First-principles data

DFT (r2SCAN) predicts that Nb5TiC3N3 (space group P3m1) has a formation energy from the elements of -0.9 eV per atom.
DFT (PBEsol) predicts that Hf2Ge2TiO10 (space group R3m) has a formation energy from the elements of -2.5 eV per atom.
optB88-vdW predicts that Al3Si5N9O (space group Pbcm) (remark: doubtful: it includes the strain energy of another functional's geometry) has a formation energy from the elements of -1.3 eV per atom.
DFT (PBEsol) predicts that Ca2Pt6Si (space group C2/m) has a formation energy from the elements of -0.8 eV per atom.
DFT (PBEsol) gives CsMnVCl6 (space group P312) a formation energy from the elements of -1.4 eV per atom.
PET-OMAD-S (machine-learned potential) predicts that Pb3GeS3Se (space group R3m) has a formation energy from the elements of -0.5 eV per atom.
r2SCAN+D3(BJ) predicts that AgCuAlInTe4 (space group I-4) (remark: doubtful: it includes the strain energy of another functional's geometry) has a formation energy from the elements of -0.4 eV per atom.
DFT (PBEsol) predicts that Ca3SnSe4 (space group P4/mmm) has a formation energy from the elements of -1.6 eV per atom.